Simulation summary

Formula  Space group  System  Method  Remark  Result
Zr6NbN7  R-3m  -1.5% (0001) biaxial strain, out-of-plane dimension fixed  MACE-MPA-0 (machine-learned potential)  -  energy relative to the unstrained cell 10.23 meV/atom; mean in-plane stress, positive in tension -9.452 GPa
GeSi2O6  C2  -2.4% biaxial strain in the (001) plane  rigid-ion Morse (force field)  -  energy relative to the unstrained cell 3.875 meV/atom; mean in-plane stress, positive in tension -1.970 GPa
V3TaNb2C6  P-6  sheared by +3.6% between the [11-20] and [1-100] axes  MACE-MPA-0 (machine-learned potential)  -  energy relative to the unstrained cell 2.072 meV/atom; shear stress 1.574 GPa
GaAlAs2  Cm  +1.5% uniaxial strain along [100], other dimensions held  GGA-PBEsol  -  energy relative to the unstrained cell 2.171 meV/atom; uniaxial stress, positive in tension 2.045 GPa
Fe3CoMnNi  P4mm  sheared by +2.4% between the [001] and [110] axes  MEAM (force field)  -  energy relative to the unstrained cell 1.574 meV/atom; shear stress 1.810 GPa
thortveitite-type YDS  -  under biaxial strain of -3% in the (100) plane  r²SCAN  -  energy relative to the unstrained cell 15.36 meV/atom; mean in-plane stress, positive in tension -6.052 GPa
α-trisilicon tetranitride  P31c  +1% (0001) biaxial strain, out-of-plane dimension fixed  GFN1-xTB (tight binding)  -  energy relative to the unstrained cell 3.060 meV/atom; mean in-plane stress, positive in tension 4.223 GPa
Sc2AgTiN4  P-6m2  -1.5% (0001) biaxial strain, out-of-plane dimension fixed  PET-OMAD-S (machine-learned potential)  -  energy relative to the unstrained cell 7.292 meV/atom; mean in-plane stress, positive in tension -6.491 GPa
InSb (indium(III) antimonide)  -  under biaxial strain of +1% in the (111) plane  GGA-PBEsol  -  energy relative to the unstrained cell 1.451 meV/atom; mean in-plane stress, positive in tension 0.833 GPa
Ge3Si3N8  R3  under biaxial strain of +0.8% in the (0001) plane  PET-MAD-S 1.6 (machine-learned potential)  -  energy relative to the unstrained cell 2.396 meV/atom; mean in-plane stress, positive in tension 4.469 GPa
MnCoNi2  Pmmm  -2.4% (001) biaxial strain, out-of-plane dimension fixed  SevenNet-0 (machine-learned potential)  not the ground state  energy relative to the unstrained cell 12.98 meV/atom; mean in-plane stress, positive in tension -8.433 GPa
SnCdTe2  R3m  sheared by +4.5% between the [1-100] and [11-20] axes  optB88-vdW  -  energy relative to the unstrained cell 2.656 meV/atom; shear stress 0.502 GPa
WZ indium(III) phosphide  -  +1.5% uniaxial deformation along [0001]  Vashishta (force field)  -  energy relative to the unstrained cell 1.939 meV/atom; uniaxial stress, positive in tension 1.618 GPa
CdZn2S3  P3m1  under biaxial strain of -2.4% in the (0001) plane  DFT-LDA  -  energy relative to the unstrained cell 10.47 meV/atom; mean in-plane stress, positive in tension -3.499 GPa
WN (tungsten mononitride)  P6_3mc  sheared by +1.5% between the [0001] and [1-100] axes  PET-OMAD-S (machine-learned potential)  -  energy relative to the unstrained cell 0.580 meV/atom; shear stress 1.251 GPa
HfZrCl8  P2  +2% (100) biaxial strain, out-of-plane dimension fixed  DFT-LDA  -  energy relative to the unstrained cell 2.343 meV/atom; mean in-plane stress, positive in tension 0.692 GPa
ZnCr2O4 (zinc chromite)  Fd-3m  under biaxial strain of -1.2% in the (001) plane  MACE-MPA-0 (machine-learned potential)  not the ground state  energy relative to the unstrained cell 2.069 meV/atom; mean in-plane stress, positive in tension -2.550 GPa
RbNaHI  P4mm  +2% uniaxial strain along [001], other dimensions held  GGA-PBE  -  energy relative to the unstrained cell 0.927 meV/atom; uniaxial stress, positive in tension 0.439 GPa
Ba2TiSnO6  P4/mmm  -2.4% (100) biaxial strain, out-of-plane dimension fixed  GGA-PBE  -  energy relative to the unstrained cell 19.20 meV/atom; mean in-plane stress, positive in tension -9.958 GPa
BaSb2O6 (barium metaantimonate)  P-31m  +1.6% (0001) biaxial strain, out-of-plane dimension fixed  SevenNet-0 (machine-learned potential)  -  energy relative to the unstrained cell 6.824 meV/atom; mean in-plane stress, positive in tension 4.047 GPa
monoclinic indium(II) selenide  C2/m  +0.75% uniaxial deformation along [010]  PET-OMAD-S+D3(BJ) (machine-learned potential)  -  energy relative to the unstrained cell 0.268 meV/atom; uniaxial stress, positive in tension 0.465 GPa
GeSn2N4  P21/m  +3.6% shear strain between [100] and [010]  GGA-PBEsol  -  energy relative to the unstrained cell 1.960 meV/atom; shear stress 1.151 GPa
ZrS2  -  sheet, +0.75% uniaxial strain along a shortest lattice vector  WC  -  energy relative to the unstrained cell 0.532 meV/atom; uniaxial stress, positive in tension 0.580 N/m
Cu2InAlO4  R-3m  +3% uniaxial strain along [0001], other dimensions held  MACE-MPA-0 (machine-learned potential)  -  energy relative to the unstrained cell 12.09 meV/atom; uniaxial stress, positive in tension 10.16 GPa
CoPt2Cu2  R3m  +1.5% uniaxial strain along [11-20]  PET-OMat-S (machine-learned potential)  -  energy relative to the unstrained cell 2.054 meV/atom; uniaxial stress, positive in tension 3.180 GPa
ZrCl4 (zirconium(IV) chloride)  P2/c  under biaxial strain of +2.4% in the (010) plane  PET-MAD-S 1.6+D3(BJ) (machine-learned potential)  -  energy relative to the unstrained cell 2.679 meV/atom; mean in-plane stress, positive in tension 0.603 GPa
WMoSi4  P2  under biaxial strain of +1.6% in the (010) plane  GGA-PBEsol  -  energy relative to the unstrained cell 10.48 meV/atom; mean in-plane stress, positive in tension 7.785 GPa
Co3Pd2Ni2  R3m  +1.6% (0001) biaxial strain, out-of-plane dimension fixed  PET-OMat-S (machine-learned potential)  -  energy relative to the unstrained cell 8.574 meV/atom; mean in-plane stress, positive in tension 6.700 GPa
mohite (dicopper tin trisulfide)  -  +2% (001) biaxial strain, out-of-plane dimension fixed  DFT-LDA  -  energy relative to the unstrained cell 8.948 meV/atom; mean in-plane stress, positive in tension 3.607 GPa
Co3Sn2S2  R-3m  under biaxial strain of +1.5% in the (10-10) plane  MACE-MPA-0 (machine-learned potential)  -  energy relative to the unstrained cell 4.273 meV/atom; mean in-plane stress, positive in tension 2.810 GPa
rhombohedral tungsten disulphide  -  under biaxial strain of -1.5% in the (0001) plane  DFT-LDA  -  energy relative to the unstrained cell 7.685 meV/atom; mean in-plane stress, positive in tension -4.977 GPa
MgHgS2  R3m  under biaxial strain of -1.5% in the (0001) plane  DFT-LDA  -  energy relative to the unstrained cell 3.589 meV/atom; mean in-plane stress, positive in tension -1.547 GPa